DFT (r2SCAN) predicts that thenardite-type Ag2SO4 has a maximum distance from S to its first-shell neighbors of 1.484 Å.
DFT-PBE gives GeAs2STe3 (#44) (under 3 GPa pressure) a maximum distance from S to its first-shell neighbors of 2.346 Å and a relative volume change of -6.790 %.
DFT-PBEsol predicts that CuHg3S4 (Pmm2) (+2% biaxial strain in the (010) plane) has a maximum distance from S to its first-shell neighbors of 2.563 Å and a strain perpendicular to the (010) plane of -2.055 %.
DFT-PBEsol predicts that TiSO5 (#62) (-0.8% (001) biaxial strain) has a maximum distance from S to its first-shell neighbors of 1.481 Å and a strain perpendicular to the (001) plane of 0.778 %.
DFT-PBEsol gives Ti2ZrHfS8 (#6) (-1.2% (001) biaxial strain) a maximum distance from S to its first-shell neighbors of 2.826 Å and a strain perpendicular to the (001) plane of 1.185 %.
PBE+D3(BJ) predicts that Sb2SSeI2 (#31) (+2.4% strain applied along the [010] axis) has a maximum distance from S to its first-shell neighbors of 2.701 Å and an average transverse strain of -0.411 %.
DFT-PBEsol predicts that Sn2Mg2STe3 (#47) has a maximum distance from S to its first-shell neighbors of 3.040 Å.
DFT-PBE gives NaCrTeS4 (P2/m) (-3% uniaxial strain along [010]) a maximum distance from S to its first-shell neighbors of 2.957 Å and an average transverse strain of 0.690 %.
DFT-PBEsol predicts that ZnSiS3 (#9) (+3% strain applied along the [001] axis) has a maximum distance from S to its first-shell neighbors of 2.433 Å and an average transverse strain of -0.867 %.
DFT-PBE gives GaCuSSe (#25) a maximum distance from S to its first-shell neighbors of 2.377 Å.
rVV10 gives Sn4Ge4Te9S3 (P1) (-4.5% uniaxial strain along [100]) a maximum distance from S to its first-shell neighbors of 2.289 Å and an average transverse strain of 1.661 %.
DFT (r2SCAN) predicts that Cd3STe2 (#8) (+2.4% (001) biaxial strain) has a maximum distance from S to its first-shell neighbors of 2.678 Å and a strain perpendicular to the (001) plane of -2.073 %.
PBE+D3(BJ) predicts that NiPS3 (C2/m) (+1% uniaxial strain along [100]) has a maximum distance from S to its first-shell neighbors of 2.047 Å and an average transverse strain of -0.199 %.
DFT (r2SCAN) predicts that CuNaH2S2 (#49) (-1% (010) biaxial strain) has a maximum distance from S to its first-shell neighbors of 1.353 Å.
r²SCAN+D3(BJ) predicts that Zr2TiSSe5 (Cm) (+1% uniaxial strain along [010]) has a maximum distance from S to its first-shell neighbors of 2.551 Å and an average transverse strain of -0.180 %.
PBE+D3(BJ) gives ordered Sb2S1.5Se1.5 (#26) (+3.6% strain applied along the [001] axis) a maximum distance from S to its first-shell neighbors of 2.678 Å and an average transverse strain of -0.611 %.
rev-vdW-DF2 predicts that ordered GeS0.5Se0.5 (#31) (-1.5% strain applied along the [100] axis) has a maximum distance from S to its first-shell neighbors of 2.478 Å and an average transverse strain of 0.865 %.
PBE+D3(BJ) gives MoW2NbS8 (#25) (+1% (010) biaxial strain) a maximum distance from S to its first-shell neighbors of 2.460 Å and a strain perpendicular to the (010) plane of -0.251 %.
DFT (r2SCAN) gives In6Ga2Te7S (Amm2) a maximum distance from S to its first-shell neighbors of 2.497 Å.
DFT-PBEsol gives Pd3PtSe4S4 (P-1) (+3% biaxial strain in the (001) plane) a maximum distance from S to its first-shell neighbors of 2.434 Å and a strain perpendicular to the (001) plane of -8.441 %.
PBE+D3(BJ) predicts that SnCdS3 (#160) (-3% strain applied along the [1-100] axis) (remark: doubtful) has a maximum distance from S to its first-shell neighbors of 3.134 Å.
DFT-PBEsol gives PbMgS2 (#59) a maximum distance from S to its first-shell neighbors of 3.044 Å.
DFT (LDA) gives Cs2FeGaS4 (C2) (-3% biaxial strain in the (001) plane) a maximum distance from S to its first-shell neighbors of 2.265 Å and a strain perpendicular to the (001) plane of 1.264 %.
PBE+D3(BJ) gives WNbS2Se2 (#6) (+0.75% strain applied along the [010] axis) a maximum distance from S to its first-shell neighbors of 2.442 Å and an average transverse strain of -0.147 %.
rev-vdW-DF2 gives orthorhombic PdS2 (-0.5% (001) biaxial strain) a maximum distance from S to its first-shell neighbors of 2.344 Å and a strain perpendicular to the (001) plane of 1.242 %.
DFT-PBEsol predicts that ZnHg2CdS4 (#38) (+3% (100) biaxial strain) has a maximum distance from S to its first-shell neighbors of 2.593 Å and a strain perpendicular to the (100) plane of -2.829 %.
DFT-PBEsol gives Cd2MnS3 (Imm2) (+0.75% uniaxial strain along [010]) a maximum distance from S to its first-shell neighbors of 2.523 Å and an average transverse strain of -0.281 %.
DFT-PBEsol gives ordered SnS1.25Se0.75 (#8) (-3% (100) biaxial strain) a maximum distance from S to its first-shell neighbors of 2.608 Å and a strain perpendicular to the (100) plane of 2.524 %.
rev-vdW-DF2 predicts that Ge4SSe2Te (Pm) (-1% biaxial strain in the (001) plane) has a maximum distance from S to its first-shell neighbors of 2.515 Å and a strain perpendicular to the (001) plane of 0.484 %.
PBE+D3(BJ) gives ordered MoS1.5Se0.5 (#12) (+0.8% (100) biaxial strain) a maximum distance from S to its first-shell neighbors of 2.410 Å and a strain perpendicular to the (100) plane of -0.291 %.
DFT-PBEsol gives ZnMg3S3Se (#25) a maximum distance from S to its first-shell neighbors of 2.463 Å.
PBE+D3(BJ) gives MoSnS4 (#8) (-1.5% (100) biaxial strain) a maximum distance from S to its first-shell neighbors of 2.633 Å and a strain perpendicular to the (100) plane of 1.274 %.